CdHgSe2 (P-4m2) was studied in Stillinger-Weber (force field), where its bulk modulus equals 53 GPa.

Within DFT (PBE), orthorhombic AgNa2Sb (Cmcm) is found to have a bulk modulus of 25 GPa.

Within DFT (PBEsol), trigonal Ta2N (P-31m) is found to have a bulk modulus of 304 GPa. As measured, Ta2N (phase not stated) has a bulk modulus of 360 GPa.

tetragonal SnCuAg (I4/mmm) was studied in DFT (r2SCAN), where its bulk modulus equals 77 GPa.

Within MACE-MPA-0 (machine-learned potential), tetragonal Fe2GdGe2 (I4/mmm) (remark: doubtful: it relaxed to a cell whose proportions differ from the given one's by over 8%) is found to have a bulk modulus of 96 GPa.

Within PET-OMat-S (machine-learned potential), cubic BiNb6Sb (Pm-3) is found to have a bulk modulus of 151 GPa.

Within MACE-MPA-0 (machine-learned potential), monoclinic Cu6Ni (C2/m) is found to have a bulk modulus of 138 GPa.

Within MACE-MPA-0 (machine-learned potential), trigonal AuLi2Mg3 (P-3m1) is found to have a bulk modulus of 42 GPa.

Within DFT (PBE), trigonal Ga3LiNa2S3Se3 (P31m) is found to have a bulk modulus of 44 GPa.

Within PET-OMAD-S (machine-learned potential), tetragonal AuAg (P4/mmm) is found to have a bulk modulus of 135 GPa.

Within MACE-MPA-0 (machine-learned potential), cubic Cd4TeSe3 (P-43m) is found to have a bulk modulus of 38 GPa.

monoclinic InYSi2O7 (C2) was studied in DFT (PBEsol), where its bulk modulus equals 147 GPa.